Calculated properties

formula  system  functional  remark  non-dissociative adsorption energy (negative if bound) [eV]
methylated amorphous SiO2 (a model of SiOCH), with 2.8 Si-CH3 and 1.4 OH per nm², carrying the product of O-H* + Mo(NMe2)4 → O-Mo(NMe2)3* + HNMe2  H2 adsorbed, 1.45 nm² cell  rev-vdW-DF2//r2SCAN+rVV10  not checked against measurements; a bond of the adsorbed molecule is much longer than in the gas; one patch of a glass that a learned potential made; the slab may have a lower form  -0.21